Simulation summary

Zr2(PO4)2(SO4) [Cc]
functional: r2SCAN shifted to the HSE06 gap
refractive index in the long-wavelength limit: 1.64
electronic contribution to the dielectric constant: 2.68
index of refraction at 589 nm: 1.66
long-wavelength Δn: 0.014
589 nm birefringence: 0.015
Abbe number Vd: 46

Cu2ZnSiSe2S2 [Fmm2]
functional: r2SCAN shifted to the HSE06 gap
refractive index in the long-wavelength limit: 2.62
electronic contribution to the dielectric constant: 6.85
index of refraction at 589 nm: 2.87
long-wavelength Δn: 0.120
589 nm birefringence: 0.128
direct absorption onset at α = 1 μm⁻¹: 2.08 eV